DFT results

Calculations on an O atom (bonded to 4 In; 3.09 Å from the defect) at an O vacancy holding one H (charge -1; as H on metal; the missing O was bonded to 3 In and 1 Ga; nearest metals In at 2.0 Å, Ga at 2.1 Å, In at 2.2 Å, In at 2.4 Å and Ga at 3.2 Å) in amorphous ternary oxide containing indium and gallium in a mole ratio of 1 to 1 with r2SCAN meta-GGA (remark: not checked against measurements; a learned potential made the glass; it may ionize in a larger cell; metals trap two of the electrons, and in HSE06 such forms are almost never as stable as charge +1; without the cell's charged background, about 0.2 eV higher per unit of positive charge; with the core hole its sign may differ) yield an initial-state oxygen 1s core-electron binding energy minus its mean value in the film without defects of 0.22 eV and an initial-state O 1s core-level binding energy shift relative to the same atom in the defect-free structure of 0.05 eV. With r2SCAN meta-GGA, we obtain for an O atom (bonded to 2 Ga and 1 Zn; 3.67 Å from the defect) at interstitial H (charge +1; as a hydroxyl; nearest metals Ga at 2.5 Å, Ga at 2.5 Å, In at 2.6 Å, Ga at 2.9 Å and Ga at 3.3 Å) in amorphous mixed oxide of indium, gallium and zinc in the atomic proportions 1:2:1 (remark: not checked against measurements; a learned potential made the glass; without the cell's charged background, about 0.2 eV higher per unit of positive charge; with the core hole its sign may differ) an initial-state oxygen 1s core-electron binding energy minus its mean value in the film without defects of 0.35 eV and an initial-state O 1s core-level binding energy shift relative to the same atom in the defect-free structure of 0.19 eV. With r2SCAN meta-GGA, we obtain for an O atom (bonded to 3 In and 1 Ga; to 2 In and 1 Ga without the defect; 2.64 Å from the defect) at an O vacancy (charge 0; the missing O was bonded to 1 In, 1 Ga and 2 Zn; nearest metals Zn at 1.7 Å, In at 1.7 Å, Ga at 2.0 Å, Zn at 2.4 Å and Zn at 3.5 Å) in amorphous In-Ga-Zn oxide (In:Ga:Zn = 2:1:3) (remark: not checked against measurements; a learned potential made the glass; it may ionize in a larger cell; includes a lasting rearrangement of the glass; with the core hole its sign may differ) an initial-state oxygen 1s core-electron binding energy minus its mean value in the film without defects of 0.70 eV and an initial-state O 1s core-level binding energy shift relative to the same atom in the defect-free structure of 0.47 eV. Calculations on an O atom (neighbours Ga at 1.81 Å (which has 4 O), Zn at 1.86 Å (3 O), In at 2.44 Å (4 O); 3.69 Å from the defect) at an O vacancy holding one H (charge -1; as H on metal; the missing O was bonded to 2 In and 1 Ga; nearest metals Ga at 1.7 Å, In at 2.6 Å, Ga at 3.2 Å, Zn at 3.3 Å and In at 3.5 Å) in low-density amorphous structure of InGaZnO4 at 4.75 grams per cubic centimetre with r2SCAN meta-GGA (remark: not checked against measurements; a learned potential made the glass; it may ionize in a larger cell; metals trap two of the electrons, and in HSE06 such forms are almost never as stable as charge +1; without the cell's charged background, about 0.2 eV higher per unit of positive charge; with the core hole its sign may differ) yield an initial-state oxygen 1s core-electron binding energy minus its mean value in the film without defects of -0.78 eV and an initial-state O 1s core-level binding energy shift relative to the same atom in the defect-free structure of -1.05 eV. With r2SCAN meta-GGA, we obtain for an O atom (neighbours Zn at 1.92 Å (which has 4 O), Zn at 2.01 Å (3 O), Zn at 2.07 Å (4 O), Zn at 2.14 Å (4 O); 2.5 Å from the defect) at an O vacancy holding one H (charge +1; as H on metal; the missing O was bonded to 1 In and 3 Zn; nearest metals Zn at 1.8 Å, In at 2.1 Å, Zn at 2.3 Å, Zn at 2.5 Å and Zn at 3.6 Å) in amorphous mixed oxide of indium, gallium and zinc in the atomic proportions 1:1:2 (remark: not checked against measurements; a learned potential made the glass; without the cell's charged background, about 0.2 eV higher per unit of positive charge; with the core hole its sign may differ) an initial-state oxygen 1s core-electron binding energy minus its mean value in the film without defects of 0.71 eV and an initial-state O 1s core-level binding energy shift relative to the same atom in the defect-free structure of 0.71 eV. With r2SCAN meta-GGA, we obtain for an O atom (bonded to 1 In and 2 Zn; 3.25 Å from the defect) at an O vacancy holding one H (charge +1; as H on metal; the missing O was bonded to 2 In and 2 Zn; nearest metals Zn at 1.8 Å, In at 2.2 Å, In at 2.4 Å, Zn at 2.6 Å and Zn at 3.0 Å) in amorphous In-Zn oxide (In:Zn = 1:3) (remark: not checked against measurements; a learned potential made the glass; without the cell's charged background, about 0.2 eV higher per unit of positive charge; with the core hole its sign may differ) an initial-state oxygen 1s core-electron binding energy minus its mean value in the film without defects of -0.16 eV and an initial-state O 1s core-level binding energy shift relative to the same atom in the defect-free structure of -0.02 eV. With r2SCAN meta-GGA, we obtain for an O atom (neighbours Ga at 1.82 Å (which has 4 O), In at 2.10 Å (6 O), In at 2.21 Å (6 O); 2.4 Å from the defect) at interstitial H (charge -1; as H on metal; nearest metals In at 1.8 Å, In at 2.0 Å, Ga at 2.4 Å, In at 2.9 Å and In at 3.5 Å) in amorphous ternary oxide containing indium and gallium in a mole ratio of 3 to 1 (remark: not checked against measurements; a learned potential made the glass; usually not the lowest form at this charge; includes a lasting rearrangement of the glass; without the cell's charged background, about 0.2 eV higher per unit of positive charge; with the core hole its sign may differ) an initial-state oxygen 1s core-electron binding energy minus its mean value in the film without defects of -0.04 eV and an initial-state O 1s core-level binding energy shift relative to the same atom in the defect-free structure of -0.56 eV. With r2SCAN meta-GGA, we obtain for an O atom (bonded to 2 In, 1 Ga and 1 Zn; 3.09 Å from the defect) at interstitial H (charge -1; as H on metal; nearest metals Ga at 1.8 Å, In at 1.8 Å, Zn at 2.9 Å, In at 3.0 Å and In at 3.3 Å) in amorphous mixed oxide of indium, gallium and zinc in the atomic proportions 3:1:2 (remark: not checked against measurements; a learned potential made the glass; usually not the lowest form at this charge; without the cell's charged background, about 0.2 eV higher per unit of positive charge; with the core hole its sign may differ) an initial-state oxygen 1s core-electron binding energy minus its mean value in the film without defects of 0.11 eV and an initial-state O 1s core-level binding energy shift relative to the same atom in the defect-free structure of -0.07 eV. With r2SCAN meta-GGA, we obtain for an O atom (bonded to 2 In and 1 Ga; 3.40 Å from the defect) at an O vacancy (charge +2; the missing O was bonded to 2 In and 1 Zn; nearest metals Zn at 2.0 Å, In at 2.4 Å, In at 2.5 Å, In at 3.4 Å and In at 3.5 Å) in amorphous mixed oxide of indium, gallium and zinc in the atomic proportions 5:1:3 (remark: not checked against measurements; a learned potential made the glass; without the cell's charged background, about 0.2 eV higher per unit of positive charge; with the core hole its sign may differ) an initial-state oxygen 1s core-electron binding energy minus its mean value in the film without defects of 0.16 eV and an initial-state O 1s core-level binding energy shift relative to the same atom in the defect-free structure of -0.05 eV. Calculations on an O atom (bonded to 3 In and 1 Zn; 3.33 Å from the defect) at an O vacancy (charge 0; the missing O was bonded to 2 In and 2 Zn; nearest metals In at 1.8 Å, Zn at 2.0 Å, Zn at 2.1 Å, In at 2.4 Å and Zn at 3.2 Å) in amorphous mixed oxide of indium, gallium and zinc in the atomic proportions 3:1:1 with r2SCAN meta-GGA (remark: not checked against measurements; a learned potential made the glass; with the core hole its sign may differ) yield an initial-state oxygen 1s core-electron binding energy minus its mean value in the film without defects of -0.01 eV and an initial-state O 1s core-level binding energy shift relative to the same atom in the defect-free structure of 0.09 eV. With r2SCAN meta-GGA, we obtain for an O atom (bonded to 2 In and 1 Ga; 3.96 Å from the defect) at interstitial H (charge -1; as H on metal; nearest metals In at 1.8 Å, Ga at 2.7 Å, In at 2.9 Å, Ga at 3.3 Å and Ga at 3.7 Å) in amorphous In-Ga-Zn oxide (In:Ga:Zn = 2:2:1) (remark: not checked against measurements; a learned potential made the glass; usually not the lowest form at this charge; includes a lasting rearrangement of the glass; without the cell's charged background, about 0.2 eV higher per unit of positive charge; with the core hole its sign may differ) an initial-state oxygen 1s core-electron binding energy minus its mean value in the film without defects of -0.27 eV and an initial-state O 1s core-level binding energy shift relative to the same atom in the defect-free structure of -0.01 eV. Calculations on an O atom (bonded to 3 In and 1 Zn; 2.77 Å from the defect) at an O vacancy holding two H (charge 0; as two H on metals; the missing O was bonded to 2 In and 1 Zn; nearest metals Zn at 1.9 Å, In at 2.0 Å, In at 2.1 Å, In at 3.1 Å and In at 3.4 Å) in amorphous In-Zn oxide (In:Zn = 1:1) with r2SCAN meta-GGA (remark: not checked against measurements; a learned potential made the glass; includes a lasting rearrangement of the glass; with the core hole its sign may differ) yield an initial-state oxygen 1s core-electron binding energy minus its mean value in the film without defects of 0.02 eV and an initial-state O 1s core-level binding energy shift relative to the same atom in the defect-free structure of 0.03 eV. Calculations on an O atom (bonded to 4 In; 3.90 Å from the defect) at an O vacancy holding one H (charge -1; as H on metal; the missing O was bonded to 3 In; nearest metals In at 1.4 Å, In at 1.9 Å, In at 2.3 Å, In at 3.1 Å and In at 3.8 Å) in In2O3 with an amorphous structure with r2SCAN meta-GGA (remark: not checked against measurements; a learned potential made the glass; metals trap two of the electrons, and in HSE06 such forms are almost never as stable as charge +1; without the cell's charged background, about 0.2 eV higher per unit of positive charge; with the core hole its sign may differ) yield an initial-state oxygen 1s core-electron binding energy minus its mean value in the film without defects of 0.30 eV and an initial-state O 1s core-level binding energy shift relative to the same atom in the defect-free structure of 0.06 eV. Calculations on an O atom (bonded to 3 In; 2.73 Å from the defect) at interstitial H (charge +1; as a hydroxyl; nearest metals Ga at 2.3 Å, Ga at 2.3 Å, Zn at 2.7 Å, In at 2.8 Å and Zn at 3.0 Å) in amorphous In-Ga-Zn oxide (In:Ga:Zn = 2:1:2) with r2SCAN meta-GGA (remark: not checked against measurements; a learned potential made the glass; without the cell's charged background, about 0.2 eV higher per unit of positive charge; with the core hole its sign may differ) yield an initial-state oxygen 1s core-electron binding energy minus its mean value in the film without defects of -0.14 eV and an initial-state O 1s core-level binding energy shift relative to the same atom in the defect-free structure of 0.01 eV. With r2SCAN meta-GGA, we obtain for an O atom (bonded to 2 In, 1 Ga and 1 Zn; 2.72 Å from the defect) at an O vacancy holding one H (charge -1; as H on metal; the missing O was bonded to 2 In and 1 Ga; nearest metals In at 1.4 Å, In at 1.8 Å, Ga at 2.3 Å, Zn at 3.4 Å and Zn at 3.4 Å) in amorphous In-Ga-Zn oxide (In:Ga:Zn = 1:3:2) (remark: not checked against measurements; a learned potential made the glass; metals trap two of the electrons, and in HSE06 such forms are almost never as stable as charge +1; without the cell's charged background, about 0.2 eV higher per unit of positive charge; with the core hole its sign may differ) an initial-state oxygen 1s core-electron binding energy minus its mean value in the film without defects of -0.03 eV and an initial-state O 1s core-level binding energy shift relative to the same atom in the defect-free structure of -0.12 eV. With r2SCAN meta-GGA, we obtain for an O atom (bonded to 2 In and 1 Ga; 4.00 Å from the defect) at interstitial H (charge -1; as H on metal; nearest metals In at 1.9 Å, In at 1.9 Å, In at 2.9 Å, Zn at 3.3 Å and Ga at 3.4 Å) in amorphous In-Ga-Zn oxide (In:Ga:Zn = 2:1:1) (remark: not checked against measurements; a learned potential made the glass; usually not the lowest form at this charge; without the cell's charged background, about 0.2 eV higher per unit of positive charge; with the core hole its sign may differ) an initial-state oxygen 1s core-electron binding energy minus its mean value in the film without defects of 0.09 eV and an initial-state O 1s core-level binding energy shift relative to the same atom in the defect-free structure of -0.12 eV. With r2SCAN meta-GGA, we obtain for an O atom (bonded to 2 Ga and 1 Zn; 3.89 Å from the defect) at interstitial H (charge -1; as H on metal; nearest metals In at 1.8 Å, In at 2.0 Å, Ga at 2.1 Å, In at 2.6 Å and In at 3.5 Å) in amorphous mixed oxide of indium, gallium and zinc in the atomic proportions 4:2:3 (remark: not checked against measurements; a learned potential made the glass; usually not the lowest form at this charge; without the cell's charged background, about 0.2 eV higher per unit of positive charge; with the core hole its sign may differ) an initial-state oxygen 1s core-electron binding energy minus its mean value in the film without defects of -0.36 eV and an initial-state O 1s core-level binding energy shift relative to the same atom in the defect-free structure of -0.24 eV. Calculations on an O atom (bonded to 3 In; 3.49 Å from the defect) at interstitial H (charge +1; as a hydroxyl; nearest metals In at 2.4 Å, Zn at 2.5 Å, In at 2.6 Å, Zn at 2.9 Å and In at 3.2 Å) in amorphous ternary oxide containing indium and zinc in a mole ratio of 5 to 1 with r2SCAN meta-GGA (remark: not checked against measurements; a learned potential made the glass; without the cell's charged background, about 0.2 eV higher per unit of positive charge; with the core hole its sign may differ) yield an initial-state oxygen 1s core-electron binding energy minus its mean value in the film without defects of 0.16 eV and an initial-state O 1s core-level binding energy shift relative to the same atom in the defect-free structure of 0.64 eV. Calculations on an O atom (bonded to 2 In, 1 Ga and 1 Zn; 3.37 Å from the defect) at an O vacancy holding two H (charge 0; as two H on metals; the missing O was bonded to 1 In, 1 Ga and 1 Zn; nearest metals Ga at 2.2 Å, Zn at 2.2 Å, In at 2.3 Å, Zn at 3.3 Å and Zn at 3.5 Å) in amorphous In-Ga-Zn oxide (In:Ga:Zn = 1:3:6) with r2SCAN meta-GGA (remark: not checked against measurements; a learned potential made the glass; with the core hole its sign may differ) yield an initial-state oxygen 1s core-electron binding energy minus its mean value in the film without defects of 0.17 eV and an initial-state O 1s core-level binding energy shift relative to the same atom in the defect-free structure of 0.12 eV. Calculations on an O atom (bonded to 4 In; to 3 In without the defect; 2.82 Å from the defect) at interstitial H (charge -1; as H on metal; nearest metals Zn at 1.7 Å, In at 2.3 Å, In at 2.4 Å, In at 2.5 Å and In at 3.0 Å) in amorphous mixed oxide of indium, gallium and zinc in the atomic proportions 4:1:1 with r2SCAN meta-GGA (remark: not checked against measurements; a learned potential made the glass; usually not the lowest form at this charge; includes a lasting rearrangement of the glass; without the cell's charged background, about 0.2 eV higher per unit of positive charge; with the core hole its sign may differ) yield an initial-state oxygen 1s core-electron binding energy minus its mean value in the film without defects of -0.09 eV and an initial-state O 1s core-level binding energy shift relative to the same atom in the defect-free structure of 0.53 eV. Calculations on an O atom (bonded to 1 In and 3 Ga; 3.04 Å from the defect) at an O vacancy holding one H (charge -1; as H on metal; the missing O was bonded to 1 In and 3 Ga; nearest metals In at 2.0 Å, Ga at 2.1 Å, Ga at 2.2 Å, Ga at 2.4 Å and Ga at 3.2 Å) in amorphous ternary oxide containing indium and gallium in a mole ratio of 1 to 2 with r2SCAN meta-GGA (remark: not checked against measurements; a learned potential made the glass; metals trap two of the electrons, and in HSE06 such forms are almost never as stable as charge +1; without the cell's charged background, about 0.2 eV higher per unit of positive charge; with the core hole its sign may differ) yield an initial-state oxygen 1s core-electron binding energy minus its mean value in the film without defects of -0.25 eV and an initial-state O 1s core-level binding energy shift relative to the same atom in the defect-free structure of -0.17 eV.